Calculated properties

amorphous SiO2 with an areal OH density of 4.1 groups/nm², reaction O-H* + SiMe2(NMe2)2 → O-SiMe2(NMe2)* + HNMe2 (first ligand exchange), A = 1.45 nm² per surface cell by RPBE//r2SCAN+rVV10 (remark: r2SCAN+rVV10 missed its lab check on barriers; a higher saddle may lie on the way; one patch of a glass that a learned potential made; other bonds change too; the saddle covers only a later part of the step; the saddle covers only part of the step) -> Ea,rev (from adsorbed products) 1.04 eV
H/Si(110) at a coverage of one H on every top-layer Si atom, etch step (*Si)(*SiH)2Si(OH) + H2O(g) + NH3(g) → (*SiH)2Si(OH)2 + *SiH + NH3(g) (H2O breaking the Si-Si back bond, with NH3 as the proton's relay), simulation cell of 1.25 nm² by HSE06-D3(BJ)//r2SCAN+rVV10 with a CCSD(T) cluster correction (remark: r2SCAN+rVV10 missed its lab check on barriers; a higher saddle may lie on the way; the saddle covers only a later part of the step; the saddle covers only part of the step) -> Ea,rev (from adsorbed products) 1.60 eV